Calculated properties

crystal & case & functional & remark & mean O 1s binding energy shift in the initial-state approximation, relative to the same atoms without the defect [eV] \\
\hline
a-InGaZnO$_4$ (low density, 5.24 g/cc) & 15 non-hydroxyl O atoms (those within 4 Å of the defect) at interstitial H (charge -1; as a hydroxyl; nearest metals In at 2.6 Å, Zn at 2.6 Å, Ga at 3.0 Å, Ga at 3.0 Å and Ga at 3.1 Å) & DFT (r2SCAN) & not checked against measurements; a learned potential made the glass; metals trap two of the electrons, and in HSE06 such forms are almost never as stable as charge +1; without the cell's charged background, about 0.2 eV higher per unit of positive charge & -0.01 \\